Calculated properties

| Crystal | Symmetry | System | expt. | Method | Calculated band gap [eV] |
|---|---|---|---|---|---|
| InRh2Fe | P4/mmm | ε_[100] = -1.5%, uniaxial | - | HSE06 | 0.0 |
| Al2BAs3 | Imm2 | under biaxial strain of -0.5% in the (100) plane | - | HSE06 | 1.4 |
| Sr2Si3Al | P-6m2 | - | - | r²SCAN | 0.0 |
| AlGa3N3P | R3m | +2% (0001) biaxial strain, out-of-plane dimension fixed | - | HSE06 | 1.0 |
| Sn3N4 | R-3m | - | Sn3N4 (γ, spinel, Fd-3m): band gap 1.55 eV | r2SCAN0 | 1.8 |
| Ta2LiKO6 | Pmm2 | - | - | HSE06 | 3.6 |
| LaMnCoP2 | I-4m2 | - | - | WC | 0.0 |
| CdAgCsSe2 | Cmme | - | - | HSE06 | 2.6 |
| Sc2Se3 | Pnma | - | Sc2Se3 (Fddd): band gap 2.13 eV | r2SCAN+rVV10 | 0.4 |
| ZnBa2Te2F2 | P-4m2 | - | - | GLLB-SC | 2.7 |
| VGaO4 | I-4 | under 2 GPa | - | PBEsol | 3.2 |
| GaCd2LiTe4 | I-42m | - | - | DD-RSH-CAM | 2.3 |